- GaN (gallium nitride), Cd_Ga–Mn_Ga center, charge 0, spin 3/2, about Cs symmetry, nucleus: Ga with 4 N at 1.89 to 2.01 Å, 3.24 Å from the atom with the most spin, mean of 2 alike: HSE06 nuclear quadrupole coupling constant (NQCC) of gallium-69 17.6 MHz, EFG asymmetry parameter η 0.63, Voronoi spin population of the atom 0.010 electrons, Ns↑ − Ns↓ in the atom's PAW sphere 0.004 electrons, p-projected spin magnetization within the atom's PAW sphere 0.007 electrons